Computed values

r2SCAN+U run on CoCuAg₂O₄ (P2/m) finished: largest spin moment within a sphere = 0.94 μB
r²SCAN run on Co2P (Pnma) finished: largest spin moment within a sphere = 1.23 μB, best other order less best altermagnet = -0.6 meV per magnetic atom
r²SCAN run on HfCrLiSe₄ (P2/m) finished: largest spin moment within a sphere = 2.93 μB
r2SCAN+rVV10 run on CrPSe3S (C2/m) finished: largest spin moment within a sphere = 2.84 μB
r²SCAN run on ZnVLa₂N (P4/mmm) finished: largest spin moment within a sphere = 1.47 μB
r2SCAN+U run on TaMnSr₂O₆ (P2₁/c) finished: largest spin moment within a sphere = 3.31 μB, best other order less best altermagnet = -2.6 meV per magnetic atom
r2SCAN+rVV10 run on UCu₂K₂Se₄ (C2/m) finished: largest spin moment within a sphere = 2.04 μB
r²SCAN run on iron diboride (Pmmn) finished: largest spin moment within a sphere = 0.46 μB